PBEsol predicts that cubic Nb₃W₅ (Im3̄m, #229) has a lowest zone-centre optic mode frequency (negative when imaginary) of 142.2 1/cm, an electron-phonon coupling strength λ of 0.208 and an electron mean free path (EMFP) at room temperature of 22.57 nm.